{"formula": "gaseous YH(OEt)2", "case": "name: diethoxohydridoyttrium", "xc": "r²SCAN-D4//ωB97X-D3(BJ)", "remark": "not checked against measurements", "vertical ionization energy [eV]": 8.14, "adiabatic ionization energy [eV]": 8.00, "vertical electron affinity [eV]": 0.48, "adiabatic electron affinity [eV]": 0.68, "anion vertical detachment energy [eV]": 0.78}
{"formula": "gaseous GaH2(SMe)", "case": "name: dihydrido(methanethiolato)gallium", "xc": "CCSD(T)//ωB97X-D3(BJ)", "remark": "not checked against measurements", "vertical ionization energy [eV]": 9.35, "adiabatic ionization energy [eV]": 8.94, "adiabatic electron affinity [eV]": 0.39, "anion vertical detachment energy [eV]": 1.22}
{"formula": "gaseous MgClBr", "case": "name: bromochloromagnesium", "xc": "r²SCAN-D4//ωB97X-D3(BJ)", "remark": "this method's mean absolute error is over its lab check's limit", "vertical ionization energy [eV]": 10.41}
{"formula": "gaseous SiH2(NHtBu)2", "case": "name: bis(tert-butylamino)silane (BTBAS)", "xc": "PBE0-D3(BJ)//ωB97X-D3(BJ)", "remark": "not checked against measurements", "vertical ionization energy [eV]": 7.99, "adiabatic ionization energy [eV]": 7.72}
{"formula": "gaseous InI2", "case": "name: indium diiodide", "xc": "ωB97M-V//ωB97X-D3(BJ)", "remark": "not checked against measurements", "vertical ionization energy [eV]": 8.10, "adiabatic ionization energy [eV]": 7.39, "adiabatic electron affinity [eV]": 3.29}
{"formula": "gaseous NiO2", "case": "name: nickel dioxide", "xc": "CCSD(T)//ωB97X-D3(BJ)", "remark": "not checked against measurements; a ground state's spin is unsure", "vertical ionization energy [eV]": 10.94}
{"formula": "gaseous TaOF", "case": "name: fluorooxotantalum", "xc": "ωB97M-V//ωB97X-D3(BJ)", "remark": "not checked against measurements; spin-contaminated", "vertical ionization energy [eV]": 8.34, "adiabatic ionization energy [eV]": 8.23, "vertical electron affinity [eV]": 1.45, "adiabatic electron affinity [eV]": 1.67}
{"formula": "gaseous Hf(OMe)4", "case": "name: tetramethoxohafnium", "xc": "ωB97M-V//ωB97X-D3(BJ)", "remark": "not checked against measurements", "vertical ionization energy [eV]": 9.69, "adiabatic ionization energy [eV]": 9.12}
{"formula": "gaseous ZrF4(PH3)", "case": "name: tetrafluoro(phosphine)zirconium", "xc": "ωB97M-V//ωB97X-D3(BJ)", "remark": "not checked against measurements", "vertical ionization energy [eV]": 11.64, "adiabatic ionization energy (the cation is in loosely held pieces) [eV]": 9.71, "adiabatic electron affinity [eV]": 0.28, "anion vertical detachment energy [eV]": 1.22}
{"formula": "gaseous Mg(EtCp)2", "case": "name: bis(ethylcyclopentadienyl)magnesium", "xc": "ωB97M-V//ωB97X-D3(BJ)", "remark": "not checked against measurements", "vertical ionization energy [eV]": 7.82, "adiabatic ionization energy [eV]": 7.56}
{"formula": "gaseous IrCp(CO)(N2)", "case": "name: carbonyl(cyclopentadienyl)(dinitrogen)iridium", "xc": "ωB97M-V//ωB97X-D3(BJ)", "remark": "not checked against measurements", "vertical ionization energy [eV]": 7.18, "adiabatic ionization energy [eV]": 6.94, "adiabatic electron affinity (the anion is in loosely held pieces) [eV]": 0.32, "anion vertical detachment energy (the anion is in loosely held pieces) [eV]": 1.80}
{"formula": "gaseous ScF3", "case": "name: scandium trifluoride", "xc": "B2GP-PLYP-D3(BJ)//ωB97X-D3(BJ)", "remark": "not checked against measurements", "vertical ionization energy [eV]": 14.16, "vertical electron affinity [eV]": 0.79, "adiabatic electron affinity [eV]": 1.01, "anion vertical detachment energy [eV]": 1.28}
{"formula": "gaseous GaH2F", "case": "name: fluorodihydridogallium", "xc": "r²SCAN-D4//ωB97X-D3(BJ)", "remark": "this method's mean absolute error is over its lab check's limit", "vertical ionization energy [eV]": 11.36}
{"formula": "gaseous Bi(OtBu)3", "case": "name: tris(tert-butoxo)bismuth", "xc": "r²SCAN-D4//ωB97X-D3(BJ)", "remark": "not checked against measurements", "vertical ionization energy [eV]": 8.02, "adiabatic ionization energy [eV]": 7.98, "adiabatic electron affinity [eV]": 0.90, "anion vertical detachment energy [eV]": 2.18}
{"formula": "gaseous Sb(NH2)", "case": "name: amidoantimony", "xc": "ωB97M-V//ωB97X-D3(BJ)", "remark": "not checked against measurements; a ground state's spin is unsure", "vertical ionization energy [eV]": 7.54, "adiabatic ionization energy [eV]": 7.31, "vertical electron affinity [eV]": 0.89, "adiabatic electron affinity [eV]": 0.96}
{"formula": "gaseous Ni(NMe2)2", "case": "name: bis(dimethylamido)nickel", "xc": "r²SCAN-D4//ωB97X-D3(BJ)", "remark": "not checked against measurements; a ground state's spin is unsure", "vertical ionization energy [eV]": 6.56, "adiabatic ionization energy [eV]": 6.53, "vertical electron affinity [eV]": 1.12, "adiabatic electron affinity [eV]": 1.20}
{"formula": "gaseous YS", "case": "name: yttrium monosulfide", "xc": "PBE0-D3(BJ)//ωB97X-D3(BJ)", "remark": "not checked against measurements", "vertical ionization energy [eV]": 6.36, "adiabatic ionization energy [eV]": 6.34, "vertical electron affinity [eV]": 1.45, "adiabatic electron affinity [eV]": 1.50, "anion vertical detachment energy [eV]": 1.53}
{"formula": "gaseous RuHF2", "case": "name: difluorohydridoruthenium", "xc": "r²SCAN-D4//ωB97X-D3(BJ)", "remark": "not checked against measurements", "vertical ionization energy [eV]": 10.42, "adiabatic ionization energy [eV]": 10.33, "vertical electron affinity [eV]": 1.72, "adiabatic electron affinity [eV]": 1.82, "anion vertical detachment energy [eV]": 1.95}
{"formula": "gaseous YCl2(SMe)", "case": "name: dichloro(methanethiolato)yttrium", "xc": "CCSD(T)//ωB97X-D3(BJ)", "remark": "not checked against measurements", "vertical ionization energy [eV]": 9.42, "adiabatic ionization energy [eV]": 8.72, "vertical electron affinity [eV]": 1.21, "adiabatic electron affinity [eV]": 1.40, "anion vertical detachment energy [eV]": 1.55}
{"formula": "gaseous Zr(SH)4", "case": "name: tetrakis(sulfanyl)zirconium", "xc": "r²SCAN-D4//ωB97X-D3(BJ)", "remark": "not checked against measurements", "vertical ionization energy [eV]": 9.23, "adiabatic ionization energy [eV]": 8.86, "vertical electron affinity [eV]": 0.95, "adiabatic electron affinity [eV]": 1.55, "anion vertical detachment energy [eV]": 1.84}
{"formula": "gaseous In(NCO)2", "case": "name: bis(isocyanato)indium", "xc": "PBE0-D3(BJ)//ωB97X-D3(BJ)", "remark": "not checked against measurements", "vertical ionization energy [eV]": 8.99, "adiabatic ionization energy [eV]": 8.13, "vertical electron affinity [eV]": 2.81, "adiabatic electron affinity [eV]": 3.44, "anion vertical detachment energy [eV]": 3.93}
{"formula": "gaseous WCpH2", "case": "name: (cyclopentadienyl)dihydridotungsten", "xc": "B2GP-PLYP-D3(BJ)//ωB97X-D3(BJ)", "remark": "not checked against measurements; a ground state's spin is unsure", "vertical ionization energy [eV]": 7.35, "adiabatic ionization energy [eV]": 6.69, "vertical electron affinity [eV]": 0.93, "adiabatic electron affinity [eV]": 0.93}
{"formula": "gaseous AlH2(SH)", "case": "name: dihydrido(sulfanyl)aluminium", "xc": "PBE0-D3(BJ)//ωB97X-D3(BJ)", "remark": "not checked against measurements", "vertical ionization energy [eV]": 10.22, "adiabatic ionization energy [eV]": 9.63, "adiabatic electron affinity [eV]": 0.55, "anion vertical detachment energy [eV]": 1.34}
{"formula": "gaseous RuI2(CO)", "case": "name: carbonyldiiodoruthenium", "xc": "ωB97M-V//ωB97X-D3(BJ)", "remark": "not checked against measurements", "vertical ionization energy [eV]": 8.83, "adiabatic electron affinity [eV]": 3.33}
{"formula": "gaseous SO(OH)2", "case": "name: sulfurous acid", "xc": "PBE0-D3(BJ)//ωB97X-D3(BJ)", "vertical ionization energy [eV]": 10.95, "adiabatic ionization energy [eV]": 10.13}
{"formula": "gaseous AlH(SMe)", "case": "name: hydrido(methanethiolato)aluminium", "xc": "ωB97M-V//ωB97X-D3(BJ)", "remark": "not checked against measurements", "vertical ionization energy [eV]": 7.59, "adiabatic ionization energy [eV]": 6.79, "vertical electron affinity [eV]": 1.15, "adiabatic electron affinity [eV]": 1.58, "anion vertical detachment energy [eV]": 1.86}
{"formula": "gaseous SiO2", "case": "name: silicon dioxide", "xc": "B2GP-PLYP-D3(BJ)//ωB97X-D3(BJ)", "remark": "spin-contaminated", "vertical ionization energy [eV]": 12.92}
{"formula": "gaseous HfCl3(StBu)", "case": "name: (tert-butanethiolato)trichlorohafnium", "xc": "B2GP-PLYP-D3(BJ)//ωB97X-D3(BJ)", "remark": "not checked against measurements", "vertical ionization energy [eV]": 9.32, "adiabatic ionization energy [eV]": 8.91, "vertical electron affinity [eV]": 0.64, "adiabatic electron affinity [eV]": 0.96, "anion vertical detachment energy [eV]": 1.55}
{"formula": "gaseous NEtMe2", "case": "name: ethyldimethylamine", "xc": "r²SCAN-D4//ωB97X-D3(BJ)", "remark": "this method's mean absolute error is over its lab check's limit", "vertical ionization energy [eV]": 8.09}
{"formula": "gaseous PH2", "case": "name: phosphorus dihydride", "xc": "CCSD(T)//ωB97X-D3(BJ)", "remark": "not checked against measurements", "vertical ionization energy [eV]": 9.79, "adiabatic ionization energy [eV]": 9.79, "vertical electron affinity [eV]": 1.20, "adiabatic electron affinity [eV]": 1.21, "anion vertical detachment energy [eV]": 1.20}
{"formula": "gaseous ReO2H", "case": "name: hydridodioxorhenium", "xc": "r²SCAN-D4//ωB97X-D3(BJ)", "remark": "not checked against measurements; the double hybrid and the other functionals disagree; a ground state's spin is unsure", "vertical ionization energy [eV]": 10.26}
{"formula": "gaseous VOF", "case": "name: fluorooxovanadium", "xc": "r²SCAN-D4//ωB97X-D3(BJ)", "remark": "not checked against measurements", "vertical ionization energy [eV]": 9.11, "adiabatic ionization energy [eV]": 8.49, "vertical electron affinity [eV]": 1.65, "adiabatic electron affinity [eV]": 1.78, "anion vertical detachment energy [eV]": 1.80}